At the r2SCAN level, the (310) surface of Nb4NiGa in P4/mcc (no spin) shows a surface energy σ of 2.65 J m⁻².